r2SCAN+rVV10 gives V$_{2}$Cs$_{2}$As$_{2}$S (Cmmm, orthorhombic) a mass per unit volume of 4.84 g cm⁻³, an energy above the convex hull of competing phases of 231 meV per atom, a cohesive energy of 3.64 eV per atom and a density of states at the Fermi level of 0.42 per eV per atom.
r²SCAN gives Sr2Ca3O5 (P-3m1) a mass per unit volume of 4.13 g cm⁻³, an energy above the convex hull of competing phases of 27 meV per atom and a cohesive energy of 5.50 eV per atom.
r²SCAN predicts that HoBaLi$_{3}$O$_{4}$ (P2$_{1}$/m, monoclinic) has a mass per unit volume of 5.74 g cm⁻³ and an energy above the convex hull of competing phases of 17 meV per atom.
r²SCAN predicts that Mo$_{2}$WN$_{3}$ (P3m1, trigonal) has a mass per unit volume of 11.49 g cm⁻³, an energy above the convex hull of competing phases of 62 meV per atom, a cohesive energy of 6.07 eV per atom and a density of states at the Fermi level of 0.34 per eV per atom.
r2SCAN+rVV10 gives AlLiHO (P2/m, monoclinic) a mass per unit volume of 2.31 g cm⁻³, an energy above the convex hull of competing phases of 83 meV per atom, a cohesive energy of 4.21 eV per atom and a density of states at the Fermi level of 0.08 per eV per atom.
r2SCAN+rVV10 predicts that Ba$_{5}$Sb$_{3}$ (P6$_{3}$/mcm, hexagonal) has a mass per unit volume of 5.14 g cm⁻³, an energy above the convex hull of competing phases of -38 meV per atom and a cohesive energy of 3.69 eV per atom. As measured, it has a density of 5.25 g/cm³ (Mn5Si3 type, X-ray diffraction).
r2SCAN+U gives iron orthotitanate (C2/m, monoclinic) a mass per unit volume of 4.76 g cm⁻³ and an energy above the convex hull of competing phases of 11 meV per atom. In experiments on Fe2TiO4 (ulvöspinel, Fd-3m), the density is 4.8 g/cm³.
r²SCAN gives V$_{5}$Ge$_{3}$ (P4/mmm, tetragonal) a mass per unit volume of 6.95 g cm⁻³, a cohesive energy of 4.52 eV per atom and a density of states at the Fermi level of 0.446 per eV per atom.
r²SCAN gives AlGe (P4/mmm, tetragonal) a mass per unit volume of 4.32 g cm⁻³, an energy above the convex hull of competing phases of 317 meV per atom, a cohesive energy of 3.42 eV per atom and a density of states at the Fermi level of 0.45 per eV per atom.
r2SCAN+U gives Fe$_{2}$La$_{2}$SrO$_{7}$ (I4mm, tetragonal) a mass per unit volume of 6.29 g cm⁻³ and an energy above the convex hull of competing phases of 31 meV per atom.
optB86b-vdW predicts that Cu$_{3}$Te$_{4}$Cl$_{4}$ (Fddd, orthorhombic) has a mass per unit volume of 5.02 g cm⁻³ and an energy above the convex hull of competing phases of 4 meV per atom.
r²SCAN gives Ni$_{2}$WV (P2$_{1}$/m, monoclinic) (non-spin-polarized) a mass per unit volume of 11.71 g cm⁻³, a cohesive energy of 5.60 eV per atom and a density of states at the Fermi level of 0.882 per eV per atom.
r²SCAN gives Cu$_{2}$Sr$_{3}$Se$_{4}$ (P-1, triclinic) (non-spin-polarized) a mass per unit volume of 4.85 g cm⁻³, a cohesive energy of 4.13 eV per atom and a density of states at the Fermi level of 0.276 per eV per atom.
r²SCAN predicts that Ti$_{3}$Ca$_{4}$Sr$_{4}$Ge$_{5}$O$_{24}$ (I4$_{1}$/a, tetragonal) has a mass per unit volume of 4.44 g cm⁻³ and an energy above the convex hull of competing phases of 20 meV per atom.
r2SCAN+rVV10 predicts that MgC (P3) has a mass per unit volume of 1.78 g cm⁻³, an energy above the convex hull of competing phases of 55 meV per atom, a cohesive energy of 4.71 eV per atom and a density of states at the Fermi level of 0.23 per eV per atom.
r2SCAN+U gives Li2FeV(P2O7)2 (P1) a mass per unit volume of 3.00 g cm⁻³ and an energy above the convex hull of competing phases of 0 meV per atom.